{"formula": "reaction Ru(PhEt)(chd)* → Ru(cyclo[C(CHCH3)CHCHCHCHCH])(chd)* + H* on Ru(0001) precovered with 0.6 PhEt per nm²", "case": "1.59 nm² cell, PhEt: ethylbenzene, chd: 1,3-cyclohexadiene", "xc": "harmonic transition-state theory on optB88-vdW//rev-vdW-DF2", "remark": "the same calculation in rev-vdW-DF2 missed its lab check on clean surfaces' barriers; may be too fast, as any rise to the separated fragments isn't counted", "log10 k_fwd (s⁻¹) at 200 °C": 10.0, "log10 k_fwd (s⁻¹) at 300 °C": 10.6, "log10 k_fwd (s⁻¹) at 400 °C": 11.0}
{"formula": "reaction Ta((CH3)3CNH)(NH3)* → Ta((CH3)3CN)(NH3)* + H* on N-terminated ε-TaN(10-11)", "xc": "harmonic transition-state theory on r²SCAN+rVV10//rev-vdW-DF2", "remark": "the same calculation in rev-vdW-DF2 missed its lab check on barriers; the barrier may be too low, as DFT didn't follow the whole path", "log10 k_fwd (s⁻¹) at 200 °C": 5.7, "log10 k_fwd (s⁻¹) at 300 °C": 7.1, "log10 k_fwd (s⁻¹) at 400 °C": 8.1, "base-10 logarithm of the per-site reverse rate constant in s⁻¹ at 300 °C and unit coverages": -2.0}
{"formula": "reaction Mo((CH3)3CN)2(N(CH3)2)* → Mo((CH3)3CN)2* + N(CH3)2* on Si-terminated Mo3Si(110)", "xc": "harmonic transition-state theory on RPBE//rev-vdW-DF2", "log10 k_fwd (s⁻¹) at 200 °C": 4.0, "log10 k_fwd (s⁻¹) at 300 °C": 5.5, "log10 k_fwd (s⁻¹) at 400 °C": 6.6, "base-10 logarithm of the per-site reverse rate constant in s⁻¹ at 300 °C and unit coverages": 0.2}
{"formula": "surface step CHC(CF3)O* + O* → CC(CF3)O* + OH* on the (211) face of rhodium", "xc": "harmonic transition-state theory on r²SCAN+rVV10//rev-vdW-DF2", "remark": "the same calculation in rev-vdW-DF2 missed its lab check on barriers; the slab's lower magnetic state isn't used", "lg(k_f/s⁻¹) at 200 °C, site-normalised, unit coverages": 5.8, "lg(k_f/s⁻¹) at 300 °C, site-normalised, unit coverages": 7.0, "lg(k_f/s⁻¹) at 400 °C, site-normalised, unit coverages": 7.9, "base-10 logarithm of the per-site reverse rate constant in s⁻¹ at 300 °C and unit coverages": -1.0}